Calculations on Ba2SrLaSe4 [P2/m] with r²SCAN+rVV10 yield a minimum La–Se interatomic distance of 3.07 Å, a minimum Sr–Se interatomic distance of 3.11 Å and a minimum Ba–Se interatomic distance of 3.25 Å. Calculations on LiYSc₄S₈ [#160] with r²SCAN yield a minimum Li–S interatomic distance of 2.46 Å, a minimum Sc–S interatomic distance of 2.46 Å and a minimum Y–S interatomic distance of 2.68 Å. Calculations on Ag₂AuZn₈ [#12] with r²SCAN yield a NN Zn–Zn separation of 2.47 Å, a minimum Au–Zn interatomic distance of 2.58 Å and a minimum Ag–Zn interatomic distance of 2.65 Å. Calculations on Mg₃CuIn [#12] with r²SCAN yield a minimum Mg–Cu interatomic distance of 2.62 Å and a minimum Cu–In interatomic distance of 2.73 Å. With r²SCAN+U+rVV10, we obtain for Rb2HgMnBr6 [C2/m] a minimum Mn–Br interatomic distance of 2.66 Å, a minimum Hg–Br interatomic distance of 2.73 Å and a minimum Rb–Br interatomic distance of 3.46 Å. With r²SCAN, we obtain for ScCu5 [F-43m] a NN Cu–Cu separation of 2.40 Å and a minimum Sc–Cu interatomic distance of 2.83 Å. With r²SCAN, we obtain for ordered Ba₀.₅Sr₀.₅PdZn [#164] a minimum Pd–Zn interatomic distance of 2.56 Å, a minimum Sr–Zn interatomic distance of 3.30 Å and a minimum Ba–Pd interatomic distance of 3.47 Å. With r²SCAN, we obtain for SrRuIrGa2 [I-4m2] a minimum Ir–Ga interatomic distance of 2.47 Å, a minimum Ru–Ga interatomic distance of 2.47 Å and a minimum Sr–Ga interatomic distance of 3.33 Å. With r²SCAN, we obtain for SrMnNiP₂ [#119] a minimum Mn–P interatomic distance of 2.30 Å, a minimum Ni–P interatomic distance of 2.30 Å and a minimum Sr–P interatomic distance of 3.25 Å. With r²SCAN+rVV10, we obtain for K₂CeScTe₄ [#10] a minimum Sc–Te interatomic distance of 2.98 Å, a minimum Ce–Te interatomic distance of 3.17 Å and a minimum K–Te interatomic distance of 3.41 Å. With r²SCAN+rVV10, we obtain for C8H10FN3O5 [P21] a minimum H–O interatomic distance of 0.97 Å, a minimum H–N interatomic distance of 1.03 Å, a minimum C–H interatomic distance of 1.08 Å, a minimum C–O interatomic distance of 1.22 Å, a minimum C–N interatomic distance of 1.28 Å and a NN N–N separation of 1.34 Å. With r²SCAN+rVV10, we obtain for AlNSCl3 [P21/c] a minimum N–S interatomic distance of 1.65 Å, a minimum Al–N interatomic distance of 1.93 Å and a minimum Al–Cl interatomic distance of 2.10 Å. With r²SCAN+U+rVV10, we obtain for TlCoFe₂Br₈ [#1] a minimum Fe–Br interatomic distance of 2.32 Å, a minimum Co–Br interatomic distance of 2.50 Å and a minimum Tl–Br interatomic distance of 3.17 Å. With r²SCAN, we obtain for Li2ScAlS4 [Imma] a minimum Al–S interatomic distance of 2.45 Å, a minimum Sc–S interatomic distance of 2.56 Å and a minimum Li–S interatomic distance of 2.57 Å. With r²SCAN, we obtain for Ca₃Mg₄Sn₄ [#71] a minimum Mg–Sn interatomic distance of 2.86 Å and a minimum Ca–Sn interatomic distance of 3.34 Å. Calculations on ScAg₆Zn₅ [#65] with r²SCAN yield a minimum Ag–Zn interatomic distance of 2.67 Å and a minimum Sc–Ag interatomic distance of 2.84 Å.